DFT results

[SevenNet-l3i5 (machine-learned potential)] cubic FeTi₂S₄ [Fd3̄m] (remark: not the ground state): G_VRH = 14.11 GPa, VRH-averaged elastic modulus E = 40.42 GPa, C11 = 115.3 GPa, C12 = 91.12 GPa, C44 = 15.66 GPa, VRH Poisson's ratio = 0.432
[SevenNet-l3i5 (machine-learned potential)] rhombohedral Rb₂PbSe₂O₈ [R3̄m]: G_VRH = 13.33 GPa, VRH-averaged elastic modulus E = 35.21 GPa, C11 = 53.31 GPa, C12 = 31.65 GPa, C13 = 18.54 GPa, C33 = 52.88 GPa
[PET-OMAD-S (machine-learned potential)] rhombohedral Li₂CaPbCl₆ [R3]: G_VRH = 11.21 GPa, VRH-averaged elastic modulus E = 29.11 GPa, C11 = 42.55 GPa, C12 = 21.54 GPa, C13 = 15.66 GPa, C33 = 30.91 GPa
[PET-MAD-S 1.6 (machine-learned potential)] tetragonal BaLuTe₂Br [P4/mmm]: G_VRH = 19.93 GPa, VRH-averaged elastic modulus E = 51.34 GPa, C11 = 82.77 GPa, C12 = 18.93 GPa, C13 = 16.09 GPa, C33 = 96.02 GPa